## Sr-doped monoclinic Hf₀.₅Zr₀.₅O₂ (P21/c) with Sr on 6.25% of cation sites and charge-compensating vacancies on 3.12% of O sites, clamped to the polar phase's (111) plane at +2% biaxial strain, in its own lowest orientation, one quasi-random Hf15Zr15Sr2O62 cell
HSE06 on r²SCAN+rVV10 geometries results
remark: not checked against measurements
computed energy band gap (counting any defect levels): 5.29 eV